Computed values

[DFT (r2SCAN)] GaCu3Ge (space group Pmmn): electric field gradient Vzz at Ga = -6.97 ×10²¹ V/m², EFG asymmetry parameter η at the Ga site = 1, magnitude of e²qQ/h at the Ga site = 28.8 MHz, highest pure quadrupole resonance frequency of gallium = 16.6 MHz, electric field gradient Vzz at Ge = -9.34 ×10²¹ V/m², EFG asymmetry parameter η at the Ge site = 0.27